Computed values

| Formula | Space group | Method | Result |
|---|---|---|---|
| Ag2HfF7 | C2/c | r2SCAN | electron effective mass at 3° from the a axis 2.0 m0; effective mass of electrons along the crystallographic b axis 11 m0; electron effective mass at 3° from c* 34 m0 |
| Ba2Mg12Ag5 | R-3m | r2SCAN | product of resistivity and electron mean free path along the least favourable axis 26.4 ×10⁻¹⁶ Ω m² |
| Fr3BeCl5 | I4/mcm | r2SCAN+rVV10 | EFG tensor eigenvalue V_zz for Be 0.014 ×10²¹ V/m²; (V_xx − V_yy)/V_zz at the Be site 0.00; unsigned quadrupole coupling constant (QCC) of Be 0.018 MHz; highest Be NQR frequency 0.009 MHz |
| Y3Mn3S8 | R-3m | r2SCAN | EFG tensor eigenvalue V_zz for Y 1.53 ×10²¹ V/m²; (V_xx − V_yy)/V_zz at the Y site 0.93 |